Simulation summary

neutral Ge–Si bond hydrolysis in Ge(SiH3)3–SiH3 (SiGe cluster model) in water, direct mechanism in pure water, no adduct, 3 extra explicit H2O by ωB97M-V/SMD//B3LYP-D4 (remark: this method missed its lab check; ωB97M-V's barriers for Ge and SiGe are far above those from measured etch rates) => gas-phase ΔEel part of the activation Gibbs energy at 25 °C 261.0 kJ/mol, continuum solvation contribution to the Gibbs energy of activation at 25 °C -87.8 kJ/mol, ZPE contribution to ΔG‡ at 25 °C -3.5 kJ/mol, finite-temperature enthalpy correction to the Gibbs free energy barrier (without ZPVE) at 25 °C 3.4 kJ/mol, −TΔS‡ at 25 °C 37.7 kJ/mol